Calculated properties

compound & theory & remark & result \\
\hline
gas-phase reaction Al(CH2CHCH2)Cl2 → AlHCl2 + CH2CCH2 & RPBE//PBE0-D3(BJ) & the same calculation in ωB97M-V missed its lab check on main-group barriers; a bond opens before this saddle, over an unknown barrier & one-step enthalpy of activation, 298 K 166.3 kJ/mol \\
gas-phase reaction HfCl3(NEtMe) → HfHCl3 + MeN=CHMe & r²SCAN-D4//PBE0-D3(BJ) & not checked against measurements; the saddle lies below the separated products & Δ‡H at 298 K (one step) 173.1 kJ/mol \\